K(ClO3)(O2) (Cm) by DFT-r2SCAN -> ΔEf -0.31 eV/atom
ThCH (C2/m), non-spin-polarized by DFT-r2SCAN -> calculated density 9.08 g/cc, energy of cohesion 5.73 eV/atom, Fermi-level density of states 0.435 per eV per atom